Simulation summary

According to r2SCAN, an ordered alloy with In substituting for 1 of 16 Mo atoms in Mo in Im-3m (neutral Mo15In cell of symmetry Pm-3m, in tension along [100], other stresses relaxed) has a volume change (at 12.5% tensile strain) of 4.3 % and a volume change (at 15% tensile strain) of 4.6 %.
According to r2SCAN, SnO2 in P42/mnm (rutile-type structure, in shear on (010) along [001], other stresses relaxed) has a volume change (at 42% shear strain) of 1.6 %, a volume change (at 43.8% shear strain) of 2.0 %, a volume change (at 45.5% shear strain) of 2.5 %, a volume change (at 47.2% shear strain) of 3.1 % and a volume change (at 49% shear strain) of 4.3 %.